formula	symmetry	system	method	remark	result
reactant complex of the gas-phase oxidative addition Ru(acac)2(CO) + SiH2Cl2 → RuH(SiHCl2)(acac)2(CO)	-	singlet; acac: acetylacetonate	PW6B95-D3(BJ)//ωB97X-D3(BJ)	not checked against measurements	enthalpy at 298 K with respect to the infinitely separated reactants -46.3 kJ/mol
calcium and hafnium co-doped zinc blende Al$_{0.75}$Sc$_{0.25}$N, 4.17 at.% Ca and 4.17 at.% Hf on the cation sublattice	-	stress-free, one quasi-random Al32Sc12Hf2Ca2N48 cell	HSE06 on r²SCAN+rVV10 geometries	not checked against measurements	ΔE vs. wurtzite (B4) 130.1 meV per formula unit
reaction Zr(N(CH3)2)4* → Zr(CH3NCH2)(N(CH3)2)3* + H* on Al-terminated D023-ZrAl3(110)	-	-	r²SCAN+rVV10//rev-vdW-DF2	this method puts whole depositions too far uphill	reaction energy with each species adsorbed separately -0.31 eV
reaction Ru(CH2CHCHCH2)(PhEt)* → Ru(cyclo[C(CHCH3)CHCHCHCHCH])(CH2CHCHCH2)* + H* on Ru(0001) precovered with 5.0 O per nm²	-	1.59 nm² cell, PhEt: ethylbenzene	optB88-vdW//rev-vdW-DF2	the same calculation in rev-vdW-DF2 missed its lab check on clean surfaces' barriers	apparent activation barrier, referenced to the gas-phase reactant -2.12 eV; transition-state energy relative to that on the clean surface, both referenced to the gas phase 0.62 eV
free-standing ZrO$_{2}$ slab (parent phase: polar orthorhombic Pca21, orientation: (100), cation layers: 6)	-	polar axis c, 1×2 cell, bare, doped with 1 Al for Zr and 1 interstitial H per 51 Å² cell, dopants in the second cation layer	r²SCAN+rVV10	not checked against measurements; the doped film is only metastable	mean bond-vector displacement upon doping in cation plane 1 from the face nearest the dopants 0.33 Å; mean bond-vector displacement upon doping in cation plane 2 from the face nearest the dopants 0.30 Å; mean bond-vector displacement upon doping in cation plane 3 from the face nearest the dopants 0.06 Å; mean bond-vector displacement upon doping in cation plane 4 from the face nearest the dopants 0.03 Å; mean bond-vector displacement upon doping in cation plane 5 from the face nearest the dopants 0.02 Å; mean bond-vector displacement upon doping in cation plane 6 from the face nearest the dopants 0.01 Å
Ta solute at the fcc Ir Σ3 (111)[1$\bar{1}$0] STGB (coherent twin)	-	substituting for Ir, 5.21 solute atoms per nm²	PBEsol with spin–orbit coupling + Landauer transport	the same calculation in r2SCAN missed its lab check on pure metals' clean boundaries; may not be converged	RA_doped − RA_clean 0.295 fΩ m²; RA product 0.433 fΩ m²; average electron reflection coefficient 44.0 %; area-normalised Landauer conductance, G/A 1.018 ×10¹⁵ S/m²
Al$_{2}$Au	Fm$\bar{3}$m	He$_\text{i}$ defect, most stable site, He next to 8 Al and 6 Au	r²SCAN	rough, from a coarse k-mesh	trace of the relaxation volume tensor 3.3 Å³
Ga-Zn-O in the amorphous phase (Ga:Zn at. ratio 5:1)	-	O atom (bonded to 2 Ga and 1 Zn at 1.81 to 2.02 Å), defect-free, quenched sample 5	LAK on r²SCAN geometries	such values missed their lab check; a learned potential made the glass	¹⁷O quadrupole coupling C_Q (eQV_zz/h) 5.10 MHz
alpha-Al2O3	R-3c	N on O's site next to interstitial Cu, charge +2, spin 1, about C1 symmetry, nucleus: O with 1 Cu at 1.93 Å and 4 Al at 1.93 to 2.09 Å, 1.93 Å from the atom with the most spin, mean of 2 alike	HSE06	-	isotropic hyperfine interaction with the oxygen-17 nucleus -23.1 MHz; anisotropic ¹⁷O hyperfine coupling constant b (A∥ = a + 2b) -12.5 MHz; integrated spin magnetization in the atom's Voronoi volume 0.136 electrons; atomic s spin population ρ$_{s}$ (PAW sphere) 0.006 electrons; integrated p spin density inside the atomic PAW sphere 0.119 electrons
amorphous InGaZnO$_{4}$ surface carrying 6.9 × 10¹⁴ OH/cm²	-	band of the bend of OH bonded to Ga (the lower in wavenumber of 2 such; one mode per cell) at the reacting site before the step O-H* + O-ZnEt* → (O)2Zn* + C2H6 (earlier: ZnEt2 binds at O-H and loses Et as C2H6), 1.2 nm² cell	PBEsol	not checked against measurements; one small patch, and a learned potential made the glass	IR intensity per cell with the field normal to the surface 17 km/mol
In-Zn-O in the amorphous phase (In:Zn at. ratio 1:3)	-	In atom (with a share of the trapped electrons; neighbours O at 2.19, 2.22, 2.29 and 2.38 Å; nearest metal Zn at 2.82 Å; 2.88 Å from the defect) at interstitial H (charge -1; as a hydroxyl; nearest metals Zn at 2.4 Å, Zn at 2.7 Å, Zn at 2.7 Å, In at 2.8 Å and In at 2.9 Å)	r²SCAN ΔSCF	not checked against measurements; a learned potential made the glass; it may ionize in a larger cell; metals trap two of the electrons, and in HSE06 such forms are almost never as stable as charge +1; includes a lasting rearrangement of the glass; without the cell's charged background, about 0.2 eV higher per unit of positive charge	indium 3d core-level binding energy minus its mean value in the film without defects -0.71 eV
V_N + 2H defect close to the Si$_{3}$N$_{4}$/Si(001) interface	-	3.7 Å into the amorphous Si3N4 from interface 1	HISS	one site in one model; one charge is only metastable; the passivant doesn't stay bonded at the defect; the defect moves or rebonds away from this site; the same calculation in HSE06 missed its lab check	Fermi energy relative to the Si VBM at which charge states +3 and +1 are equally stable -0.32 eV
bare TiC(100)	-	ordered monolayer of the phosphonic acid C8H19O3P (R-PO(OH)2 → RPO3H* + ½ H2, R = octyl), 4.29 molecules per nm², 2 per cell	r²SCAN+rVV10 on rev-vdW-DF2 geometries	not checked against measurements	grafting energy per molecule from the vapour onto the ungrafted surface (favourable when negative) -2.49 eV; work function of the bare surface 4.55 eV
Si diffusion along the Σ19 (116)[1-10] symmetric tilt grain boundary in bcc W	-	-	r²SCAN	this method missed its lab check	E$_{seg}$ relative to the most stable bulk W site (negative = bound) -2.26 eV
Si$_{2}$N$_{2}$O (amorphous, surface groups per nm²: 1.7 NH$_{2}$, 3.4 OH, 3.4 NH)	-	etch step (*N)(*O)2Si(NH2) + HCl(g) → (*N)(*O)SiCl(NH2) + *OH (HCl breaking the Si-O back bond), at the Si that starts bonded to O at 1.63, O at 1.64, N at 1.71 and N at 1.72 Å, whose 1.63 Å bond breaks, 1.18 nm² cell	r²SCAN+rVV10	one patch of a glass that a learned potential made; one site of one small amorphous model; the saddle covers only a later part of the step; the surface is metastable, as it has a lower form	Δμ$_{z}$ per cell (TS − initial surface, z pointing out of the surface) -0.28 e Å; partial atomic charge (Hirshfeld) of the reacting O in the transition structure -0.19 e; partial atomic charge (Hirshfeld) of the reacting Si in the transition structure 0.51 e; partial atomic charge (Hirshfeld) of the reacting Cl in the transition structure -0.18 e; partial atomic charge (Hirshfeld) of the reacting H in the transition structure 0.16 e
In-Ga-O in the amorphous phase (In:Ga at. ratio 1:5)	-	In atom (neighbours O at 2.07, 2.12, 2.13, 2.15 and 2.19 Å; nearest metal Ga at 3.05 Å; 4.55 Å from the defect) at an O vacancy (charge +1; the missing O was bonded to 3 Ga; nearest metals Ga at 1.9 Å, Ga at 2.0 Å, Ga at 2.4 Å, Ga at 2.9 Å and In at 3.7 Å)	LAK on r²SCAN geometries	not checked against measurements; a learned potential made the glass; the isotropic part lacks core polarization; this form is never the stable one in HSE06	isotropic hyperfine parameter a for In-115 46.7 MHz; ¹¹⁵In hyperfine coupling tensor principal component (smallest in magnitude) 44.7 MHz; second-strongest principal hyperfine coupling to the indium-115 nucleus 44.9 MHz; ¹¹⁵In HFCC (largest-magnitude principal component) 50.6 MHz
2H-WSe2	P63/mmc	Nb on W's site next to O on Se's site, 2H polytype, at the measured lattice, charge -1, atom: Nb with 1 O at 2.11 Å and 5 Se at 2.56 to 2.58 Å, part of the defect	r²SCAN	-	Nb Bader charge q (ground state) 1.57 e
gas-phase ion-pair formation e⁻ + Ti(OMe)4(OMe2) → Ti(OMe)4⁻ + Me2O⁺ + e⁻	-	-	PBE0-D3(BJ)//ωB97X-D3(BJ)	not checked against measurements	E$_{th}$ (thermochemical, 0 K) 9.56 eV
monoclinic HfO2	P21/c	W on Hf's site next to a vacancy of O, charge -1, spin 3/2, on the O site with 3 Hf at a mean 2.08 Å, about C1 symmetry, nucleus: W with 5 O at 2.02 to 2.68 Å, part of the defect and with the most spin	DD-PBE0 on HSE06 geometries	transition-metal guests' couplings missed their lab check; the orbital term is left out, and may be large; the isotropic part lacks core polarization	axial hyperfine parameter b for ¹⁸³W (with A∥ = a + 2b) 2.09 MHz
reaction Mo(CH2CHCH2)Cp(CO)2* → MoCp(CO)2* + CH2CHCH2* on Mo(321) precovered with 10.8 H per nm²	-	1.67 nm² cell	r²SCAN+rVV10//rev-vdW-DF2	the same calculation in rev-vdW-DF2 missed its lab check on clean surfaces' barriers; the clean surface was searched harder than the layer; the clean surface's value is doubtful; it binds differently on the clean surface	transition-state energy relative to that on the clean surface, both referenced to the gas phase 2.89 eV
amorphous In$_{3}$GaZn$_{2}$O$_{8}$ capped with amorphous HfO$_{2}$	-	In atom (bonded to 4 O at 2.17 to 2.31 Å and 1 Zn at 2.65 Å; 1.9 Å from the defect's centre; 1.4 Å into the amorphous In3GaZn2O8 from the interface) at an O vacancy (charge 0; 0.4 Å into the amorphous HfO2 from the interface) in a stack	HSE06 ΔSCF	atoms' shifts narrowly missed their lab check; one small model of the interface	ΔBE (In 3d, same atom, with defect minus without) -0.75 eV
otherwise clean Ge(001)-2×1	-	reaction SbH2* → SbH* + H* (decomposition of an adsorbed fragment; the group's H moves to a surface Ge atom that is bonded to its site, and its Sb atom bonds to a surface Ge atom that is bonded to its site) at neighbouring atoms of two dimers in one row (Ge-SbH2 and Ge-H), 2.56 nm² cell	HSE06-D3(BJ)//r²SCAN+rVV10	r2SCAN+rVV10 missed its lab check on barriers; a state with two lone dangling bonds may have a lower, spin-polarized form	energy barrier from a local minimum to a saddle point, largest along the path 0.24 eV; reverse barrier (largest rise from a minimum to a saddle) 0.56 eV
[Ru(NH$_{3}$)$_{2}$(H$_{2}$O)$_{4}$]⁴⁺ in the aqueous phase	-	octahedral, triplet	B3LYP-D4/C-PCM with no outer waters	-	Ru–N(ammine) bond distance 2.052 Å; shortest Ru–O(water) distance 1.976 Å; longest Ru–water bond distance 2.027 Å
elementary step *SiBr$_{3}$Cl → *SiBr$_{3}$ + *Cl over Sc/Si-terminated ScSi(010) (lattice parameters ordered c < a < b)	-	-	RPBE//rev-vdW-DF2	the path may rise further; it probably has a faster way to split; only an estimate, as no saddle converged; further bonds break past the saddle	transition-state energy relative to the adsorbed reactant 0.00 eV; apparent activation barrier, referenced to the gas-phase reactant -2.00 eV
the gas-phase abstraction SiH2I2 + GeH3 → SiH2I + GeH3I	-	-	PBE0-D3(BJ)//ωB97X-D3(BJ)	-	Δ$_{r}$H(298 K) 14.0 kJ/mol
zinc blende AlN with In on 16.7% of the cation sites and La on 16.7% of the cation sites	-	stress-free, one quasi-random Al32In8La8N48 cell	PBEsol	not checked against measurements	a 4.657 Å
zinc-blende ZnS(110), with one H2S for each top Zn, a third of them split into SH and H	-	N atom (in C6H7N; bonded to 2 H and C, and to Zn of the surface; donating an H bond to S) of reacted aniline (bonded to the surface, from which H2S came loose), coverage 0.82 per nm²	r²SCAN on r²SCAN+rVV10 geometries	the surface is metastable, as it has a lower form; other products may be lower	ground-state q$_{Bader}$(N) -1.29 e; Bader charge on N in the core-hole state, including the charge of the hole -1.31 e; core-hole-induced increase in the adsorbate's Bader electron count (overestimates CT) 0.24
a single Mg adatom at a B step (with a triangular microfacet) of Pt(111)	-	-	transition-state theory on r²SCAN+rVV10 with PBEsol's prefactor	this method missed its lab check on barriers; the slab's magnetism may be an artefact	intralayer hop rate per path on the terrace, 25 °C 1e+10 s⁻¹; intralayer hop rate per path on the terrace, 100 °C 3.3e+10 s⁻¹; intralayer hop rate per path on the terrace, 250 °C 1.2e+11 s⁻¹
Ga-Zn-O in the amorphous phase (Ga:Zn at. ratio 2:1)	-	O atom (bonded to 2 Ga and 1 Zn; 3.58 Å from the defect) at an O vacancy (charge 0; the missing O was bonded to 3 Ga; nearest metals Ga at 1.5 Å, Ga at 1.9 Å, Ga at 2.2 Å, Ga at 3.1 Å and Zn at 3.4 Å)	LAK on r²SCAN geometries	such values missed their lab check; a learned potential made the glass; includes a lasting rearrangement of the glass	¹⁷O quadrupole coupling C_Q (eQV_zz/h) 4.95 MHz
GaP	-	Pd$_\text{Ga}$ defect, net spin 2 μB at charge -1 and 1 μB at charge -2	DD-r²SCAN	the spin is unsure; from an extrapolated curve; such barriers missed their lab check, and real ones can be far lower	electron capture barrier E$_{b}$ (classical, CCD, initial charge state q = -1) 0.79 eV; ΔE$_{b}$ for hole capture, q = -2 (classical, from potential energy curves along the configuration coordinate) 2.44 eV
NbC	Fm$\bar{3}$m	Ti$_\text{i}$ defect	r²SCAN	not checked against measurements	solution energy of Ti relative to bulk Ti 7.30 eV
H$_{3}$O⁺-promoted hydrolysis of the Si–N bond of the Si3N4 model cluster SiF$_{3}$-N(SiH$_{3}$)$_{2}$ in water	-	4 further explicit waters, etchant at 1 mol/L, associative path	r²SCAN-D4/SMD//B3LYP-D4	this method missed its lab check; probably too high, as the hydronium must stay beside the bond	Gibbs energy ΔG of the post-reactive complex relative to the reactants at infinite separation (25 °C) -12.9 kJ/mol